We ran PBEsol on HSE06 bands + spin-orbit coupling on ordered AlP$_{0.5}$Sb$_{0.5}$ (P-4m2, no. 115) (-1% biaxial strain in the (110) plane) (remark: doubtful) and found that its in-plane averaged hole mobility μ$_h$ (strained plane, T = 300 K) is 700.4 cm²/Vs.
We ran B1WC on Be$_4$SeO$_7$ (F-43m, no. 216) (on the lattice of Be4TeO7) and found that its calculated lowest direct bandgap is 1.243 eV.